DFT results

Compound	Symmetry	Functional	Volumetric mass density [g/cm³]	Formation energy ΔEcp relative to the most competing phases [meV atom⁻¹]	Cohesive energy [eV atom⁻¹]	N(EF) [per eV per atom]
Zr2RuIr2Sn2	P-4m2	DFT-PBE	11.23	75	6.38	0.34